First-principles data

## BaIn2O14P4 (C2/c)
r²SCAN results
ν of the strongest IR band: 936 1/cm
absolute infrared intensity of the most intense band: 2078 km/mol
sum of infrared (IR) band intensities: 14447 km/mol
highest infrared-active longitudinal optical mode frequency: 1243 1/cm

## CsNbO8P2 (C2/m)
r²SCAN results
ν of the strongest IR band: 873 1/cm
absolute infrared intensity of the most intense band: 4424 km/mol
sum of infrared (IR) band intensities: 15581 km/mol
highest infrared-active longitudinal optical mode frequency: 1282 1/cm

## CaBi2O5 (calcium bismuth oxide) (Pbca)
r²SCAN results
ν of the strongest IR band: 385 1/cm
absolute infrared intensity of the most intense band: 796 km/mol
sum of infrared (IR) band intensities: 6262 km/mol
highest infrared-active longitudinal optical mode frequency: 637 1/cm

## HgCd7Te8 (mercury cadmium telluride) (F-43m)
r2SCAN+rVV10 and r2SCAN results
ν of the strongest IR band: 142 1/cm
absolute infrared intensity of the most intense band: 1162 km/mol
sum of infrared (IR) band intensities: 1996 km/mol
highest infrared-active longitudinal optical mode frequency: 164 1/cm